Simulation summary

Formula  Space group  System  Functional  Remark  Result
HfO2  Pca21  N on O's site, on the O site with 3 Hf neighbours at a mean 2.10 Å, net spin 1 μB at charge +2 and 0 μB at charge +1, in a metastable form at charge +2  DFT-r2SCAN  from an extrapolated curve; such barriers missed their lab check, and real ones can be far lower  Marcus capture barrier (electron capture at charge +2) 1.67 eV; classical capture barrier from the configuration-coordinate curves (hole capture at charge +1) 0.04 eV; Marcus capture barrier (hole capture at charge +1) 0.05 eV
BN  F-43m  S on N's site next to a vacancy of N, charge +1, spin 1/2, about Cs symmetry, nucleus: N with 4 B at 1.54 to 1.56 Å, 3.15 Å from the atom with the most spin, mean of 2 alike  DFT-HSE06  a lower, rearranged state exists  principal ¹⁴N hyperfine value (smallest in size) 8.66 MHz; principal ¹⁴N hyperfine value (middle in size) 8.74 MHz; principal ¹⁴N hyperfine value (largest in size) 12.3 MHz; core-polarization part of the isotropic ¹⁴N hyperfine coupling -0.82 MHz
the reaction Mo(CO)6* → Mo(CO)5* + CO* on Si-terminated tetragonal MoSi2(112) precovered with 6.1 Cl per nm²  -  1.65 nm² cell  harmonic transition-state theory on r2SCAN+rVV10//rev-vdW-DF2  the same calculation in rev-vdW-DF2 missed its lab check on clean surfaces' barriers; the surface itself rearranges; the search may have missed a lower arrangement of the layer; may include a further rebuilding of the surface; may be too fast, as any rise to the separated fragments isn't counted  log10 of the forward rate constant in s⁻¹ (200 °C) -3.3; log10 of the forward rate constant in s⁻¹ (300 °C) -0.4; log10 of the forward rate constant in s⁻¹ (400 °C) 1.7; log10 of the reaction probability per collision from the gas (300 °C, if the layer doesn't block it) -12.3
SiMe3(NMe2) adsorbed on AlN(0001), with OH on three in four of the top Al atoms and H2O on the rest  -  coverage 1.00 × 10¹⁴ cm⁻², molecular state  r2SCAN+rVV10  the slab has an unscreened polarization field; the surface is metastable, as it has a lower form  deformation energy of the surface 0.07 eV; deformation energy of the adsorbate 0.06 eV; interaction energy of the deformed adsorbate and surface -0.82 eV; nonlocal dispersion term of the adsorption energy -0.41 eV
monoclinic HfO2 of space group P21/c doped with Al at a 6.25% cation-site fraction and H at a 3.12% anion-site fraction  -  fully relaxed, single Hf30Al2O62H2 SQS  r2SCAN+rVV10  -  effective coordination number of H 2.3; mean bond length of H 2.046 Å
bare tetragonal SrTiO3(001), TiO2-ended  -  ordered monolayer of the thiol C4H10S (R-SH → RS* + H*, R = butyl, H* on a surface anion), 3.3 molecules per nm², 1 per cell  r2SCAN+rVV10 on rev-vdW-DF2 geometries  not checked against measurements  reaction energy per molecule (from the uncoated surface and the gas, negative if favourable) -1.47 eV
In3AlAs4  P-43m  Li in an interstitial position (Li_i), chemically ordered alloy  DD-RSH-CAM + a hydrogenic model with r2SCAN's band mass  a lower state may be missing; spin-orbit coupling matters here, and is left out; this method missed its lab check  transition level above valence band (+1/0) 1.15 eV; transition level below conduction band (+1/0) 0.00 eV
HCl adsorbate on delta-Ni2Si(100) indexed with b < a < c, Ni termination, precovered with H at 11.5 nm⁻²  -  cell cross-section 1.05 nm^2  rev-vdW-DF2  this method missed its lab check on clean surfaces; an adsorbed state may be short-lived  adsorption energy (negative if bound) -0.29 eV; change in adsorption energy from the clean surface (positive if weaker) 0.20 eV
reaction TiCpCl3* → TiCl3* + (Cp)* on Al-terminated γ-TiAl(110) precovered with 19.0 Ti per nm²  -  cell cross-section 1.37 nm^2  harmonic transition-state theory on rev-vdW-DF2  this method missed its lab check on clean surfaces' barriers; the barrier may be far too high, as the path may not begin at the reactant's lowest pose; the surface itself rearranges; the layer rearranges into a lower form than its reference; the path may rise further; only an estimate, as no saddle converged; may be too fast, as any rise to the separated fragments isn't counted  log10 of the reaction probability per collision from the gas (300 °C) 0.0
HfAl2O5 in the amorphous state  -  reaction Hf-O + H2 → Hf-H + H-O of one molecule with one Hf-O bond, one site picked for a low TS, d(Hf–O) = 2.09 Å, CN(attacked Hf) = 6 O, CN(leaving O) = 2 Al + 1 Hf, angles to the bond at O = 99°, 111°  rev-vdW-DF2 on r2SCAN+rVV10 geometries  not checked against measurements; a learned potential made the glass; the search is unsure in glasses with a metal  energy of the molecule beside the bond before it reacts (relative to the free gas and the empty glass) 0.93 eV
m-zirconia  -  Se replacing O (Se_O), Wyckoff 4e, neighbour shell 3 × Zr + 1 × O, d_avg = 2.21 Å  DFT-HSE06  a charge may not be stable; the host's gap may be too narrow  transition level above valence band (0/-2) 5.26 eV; transition level below conduction band (0/-2) 0.03 eV
gallium arsenide  -  Pt replacing Ga (Pt_Ga), charge 0, spin 3/2, about Td symmetry, nucleus: As with 1 Pt at 2.44 Å and 3 Ga at 2.45 to 2.46 Å, 2.44 Å from the atom with the most spin, mean of 4 alike  PBEsol on HSE06 geometries  the ground state is unsure  quadrupole coupling eQVzz/h of ⁷⁵As 11.4 MHz; net spin on the atom (in its Voronoi cell) 0.222 electrons
SiHCl3* → SiHCl2* + Cl* on F-precovered, Si-terminated NbSi2(10-12) (16.3 F/nm²)  -  cell cross-section 1.53 nm^2  harmonic transition-state theory on optB88-vdW//rev-vdW-DF2  the same calculation in rev-vdW-DF2 missed its lab check on clean surfaces' barriers; the layer has a lower arrangement that the search missed; the barrier may be too high, as the path starts above the reactants' lowest state; the surface itself rearranges; the layer rearranges into a higher form than its reference, and a lower one may exist; may include a further rebuilding of the surface  log10 of the reaction probability per collision from the gas (300 °C, if the layer doesn't block it) -39.4
lone hafnium atom on a free-standing one-layer 1H-WSe2 membrane with a top-side Se vacancy dimer  -  landing site when arriving from above  r2SCAN+rVV10  this method missed its lab check  height above the sheet's mid-plane 1.94 Å
Si(110) slab with H atoms on the remaining surface sites  -  band of the Si-H stretch of SiH bonded to Ge and two Si (one mode per cell) beside the reacting site before the step BH3(g) → BH2* + H* (at two bonded surface atoms (bare Ge and bare Ge)), supercell cross-section 1.3 nm²  DFT-PBEsol  not checked against measurements; rough, from few k-points  infrared intensity (per cell, summed over both in-plane directions) 60 km/mol
W(110) (clean surface)  -  B atom (bonded to 3 F, and to 3 W of the surface) of intact adsorbed BF3, surface coverage 0.88 nm⁻²  RPBE ΔSCF on r2SCAN+rVV10 geometries  not checked against measurements  core-level B 1s binding-energy shift (relative to B bonded to 3 F in gaseous BF3, after adding the adsorbate-free surface's work function) -5.08 eV
aqueous acid attack by H3O⁺ on cluster-modeled Ta2O5 (TaO(OH)2-OTaO(OH)2) with hydrolytic Ta-O bond rupture  -  with 4 extra water molecules treated explicitly, 1 mol L⁻¹ etchant, via hydrolysis  LC-ωPBE-D3(BJ)/SMD//B3LYP-D4  this method missed its lab check; the change with temperature is unreliable; the metal has fewer neighbors than in many solids, so may react far more easily than its film; the metal may hold too few waters; ωB97M-V's barriers on metals are below measured ones; forms with a further bridge, which can be much lower, were left out  log10 of the Eyring rate per bond in s⁻¹ (80 °C, 1 mol/L of etchant) 3.2; log10 of the Eyring rate per bond in s⁻¹ (160 °C, 1 mol/L of etchant) 4.9
CH3OH* → CH2OH* + H* on Ru(10-15) precovered with 0.6 cymene nm⁻²  -  1.69 nm² cell, cymene: p-cymene  r2SCAN+rVV10//rev-vdW-DF2  the same calculation in rev-vdW-DF2 missed its lab check on clean surfaces' barriers; the search may have missed a lower arrangement of the layer; any barrier to entering the layer is left out  energy of the transition state relative to the gas-phase reactant -0.76 eV
low-cristobalite SiO2(101) (single-silanol coverage: 4.9 nm⁻²)  -  band of the bend of OH bonded to Si (mixed with the rock of CH3 bonded to N; antisymmetric N-C stretch of CH3 bonded to N; the highest in wavenumber of 3 such; one mode per cell) at the reacting site after the step O-H* + HfCp(NMe2)3 → O-Hf(C5H5)(NMe2)2* + HNMe2, supercell cross-section 1.6 nm²  r2SCAN+rVV10  the product may have lower forms  share of the named motion in the band 49 %
diamond(111), with one H on each top C atom  -  ordered monolayer of the alkene C12H7F17 (C-H* + R-CH=CH2 → C-CH2CH2R*, R = 1H,1H,2H,2H-perfluorodecyl), 3.65 molecules per nm², 2 per cell  rev-vdW-DF2  -  number of gauche bonds in the tails 0 per cell; mean number of bonds to the surface 1 per molecule; mean bond length from the molecule's C to the surface's C 1.59 Å
bare NiO(100) surface  -  reaction NiCl2(NH3)* + NH3(g) → NiCl2(NH3)2* at a top Ni atom (originally bonded to 5 O), 1.38 nm^2 surface supercell  HSE06-D3(BJ)//r2SCAN+rVV10  not checked against measurements  reaction energy of the ligand's uptake -0.65 eV
cuprite cuprous oxide  -  Nb replacing Cu (Nb_Cu)  DFT-r2SCAN  -  distance from the Nb atom to its nearest neighbour, O (charge 0) 1.77 Å; displacement of the Nb atom from the lattice site (charge 0) 0.22 Å; distance from the Nb atom to its nearest neighbour, O (charge -1) 1.77 Å; displacement of the Nb atom from the lattice site (charge -1) 0.26 Å; distance from the Nb atom to its nearest neighbour, O (charge -2) 1.81 Å; displacement of the Nb atom from the lattice site (charge -2) 0.24 Å
4H-silicon carbide  -  Al–vacancy defect pair (Al_Si–V_C), hexagonal (h) C site and quasicubic (k) Si site, spin moment 0 μB (q = +1) and 1 μB (q = 0), metastable at q = +1  DFT-r2SCAN  such energies were too low in their lab check  vertical emission energy if radiative (electron capture at charge +1) 0.69 eV; vertical photoionization energy (electron release from charge 0) 1.54 eV; vertical emission energy if radiative (hole capture at charge 0) 1.07 eV; vertical photoionization energy (hole release from charge +1) 1.92 eV
hydroxylated rutile SnO2(110) slab, 4.7 terminal OH and 4.7 μ-OH per nm²  -  C atom (in C4H10Ga; bonded to 3 H and C; one of 2 alike) of the adsorbed product of the step O-H* + GaEt3 → O-GaEt2* + C2H6, surface coverage 0.78 nm⁻²  r2SCAN+rVV10  the product may have lower forms  bond length C-H 1.09 Å; bond length C-C 1.53 Å; height above the adsorbate-free surface's top heavy atom 2.1 Å